| Formula | Case | Method | Distance from central Re to ligand I [angstrom] | Smallest I–Re–I valence angle [deg] | θ_max(I–Re–I) [deg] |
|---|---|---|---|---|---|
| gaseous ReI4⁻ | quintet, anion of: rhenium tetraiodide | ωB97X-D3(BJ) | 2.629 | 94 | 151 |
| gaseous ReI4 | name: rhenium tetraiodide | ωB97X-D3(BJ) | 2.531 | 96 | 117 |